amorphous SiO2 with 4.1 OH per nm², reaction O-H* + HfCp(OMe)3 → O-Hf(C5H5)(OMe)2* + MeOH (HfCp(OMe)3 = (cyclopentadienyl)trimethoxohafnium) at a full inhibitor layer of bis(dimethylamino)dimethylsilane (bound by SiMe2(NMe2)2 + H* → SiC4H12N* + C2H7N; 2.1 per nm²), 1.45 nm² cell, gas at 10 Pa / transition-state theory on HSE06-D3(BJ)//r2SCAN+rVV10 (remark: not checked against measurements; one patch of a glass that a learned potential made; the slab has a lower form; with estimated vibrations) / Arrhenius parameter E$_a$ for the rate constant from the adsorbed state at 250 °C 0.71 eV / log10 of the rate constant from the adsorbed state in s⁻¹ at 250 °C 1.6 / log10 of the rate constant of the reverse reaction in s⁻¹ at 250 °C 7.2 / lg of the reactive collision probability at the surface at 250 °C -10.4
amorphous Si3N4 with 4.3 NH2 and 4.3 NH per nm², reaction N-H* + RuCp2 → N-Ru(C5H5)* + CpH (RuCp2 = bis(cyclopentadienyl)ruthenium), 1.16 nm² cell, gas at 10 Pa / transition-state theory on r2SCAN+rVV10 (remark: this method missed its lab check on sticking probabilities; its edge-sharing tetrahedra may be unusually reactive; one patch of a glass that a learned potential made; the slab has a lower form) / Arrhenius parameter E$_a$ for the rate constant from the adsorbed state at 250 °C 2.44 eV / log10 of the prefactor of the reaction from the adsorbed state in s⁻¹ at 250 °C 12.0 / log10 of the rate constant from the adsorbed state in s⁻¹ at 250 °C -11.5 / log10 of the rate constant of the reverse reaction in s⁻¹ at 250 °C 7.0 / lg of the reactive collision probability at the surface at 250 °C -21.3